DFT results

Calculations on LaCeO2 [P-4m2, no. 115] with r²SCAN yield a density of 5.98 g/cm³, a cohesive energy of 6.30 eV/atom and a states at Fermi level of 0.491 per eV per atom.
Calculations on KLa2GdO4I2 [P4/mmm, no. 123] with r2SCAN+rVV10 yield an energy of formation of -3.10 eV per atom.
Calculations on ScTiN [Cmmm, no. 65] with r²SCAN yield a volume of 13.8 Å³ per atom.
With r²SCAN, we obtain for Al4Ge3O12 [P21212] (remark: or more) a hole mass in the heaviest direction of 50 mₑ.
Calculations on Na2NiCuAl4Si2 [I4/mmm, no. 139] with r²SCAN yield a shear modulus of 40 GPa and a Young's modulus of 97 GPa.
Calculations on Li3Ag2Sc3In2O10 [P-3m1] with evGW0 yield a calculated band gap of 3.93 eV.
With r²SCAN, we obtain for RuSiAsP [Pnma, no. 62] a density of 5.93 g/cm³ and a cohesive energy of 4.68 eV/atom.
Calculations on Na3CuMo2O8 [C2/m] with r²SCAN yield an energy of formation of -2.00 eV per atom.
Calculations on ScZrC2 [R-3m, no. 166] with r²SCAN yield a shear modulus of 121 GPa and a Young's modulus of 299 GPa.
Calculations on KGeTaO5 [Pna21, no. 33] with r²SCAN yield an energy of formation of -2.52 eV per atom.
With RPBE, we obtain for Sc5Zr2WN8 [C2/m, no. 12] an adsorption energy of CO by RPBE of -1.43 eV.
Calculations on Mn3In2Cl8 [P63/mmc, no. 194] with HSE yield a calculated least direct gap of 3.65 eV.
With r²SCAN, we obtain for LaNi2GeSb [P4/nmm] a bulk modulus of 113 GPa.
Calculations on Sc5Te4Se4 [C2/m, no. 12] with r2SCAN+rVV10 yield a density of 4.93 g/cm³, an energy above competing phases of 92 meV/atom, a cohesive energy of 4.79 eV/atom and a states at Fermi level of 0.15 per eV per atom.
Calculations on Hg4Hf5N4 [P-6m2] with r²SCAN yield a shear modulus of 36 GPa and a Young's modulus of 98 GPa.
With r2SCAN+rVV10, we obtain for the (0001) surface of Ag2CdSn3Se2S6 [R-3m, no. 166] a surface energy of 0.51 J/m².
Calculations on the (111) surface of Ta3Al3C [Fd-3m, no. 227] with r²SCAN (remark: on the Al side of (111), with the saddle 0.48 eV below the gas) yield a barrier to splitting gaseous H2O in r2SCAN of 0.00 eV.
Calculations on GdAg8Ga7O8S8 [P1, no. 1] with r²SCAN (remark: the magnetic order is undecided) yield a largest atomic moment of 6.83 μB, a magnetisation of 0.14 T and a lead of parallel spins over the best other order of 0.0 meV per magnetic atom.
With r2SCAN+rVV10, we obtain for Bi3AsTe3 [P21/m] a shear modulus of 18 GPa and a Young's modulus of 45 GPa.
Calculations on Rb2MgAu9 [Pmm2, no. 25] with r²SCAN yield a volume of 22.2 Å³ per atom.
Calculations on Sc5Ti4N7 [R-3m, no. 166] with r²SCAN yield an energy of formation of -1.87 eV per atom.
Calculations on PtHf7V8W4O48 [P1, no. 1] with HSE yield a calculated band gap of 3.81 eV.
With LDA, we obtain for La7Hf [Fm-3m, no. 225] an energy of formation of 0.10 eV per atom.
Calculations on PbSe [Cmcm, no. 63] with r2SCAN, over all directions yield a mean electron mass of 0.17 electron masses. As measured, PbSe (Fm-3m) has an electron mass of 0.3 m_e (density-of-states).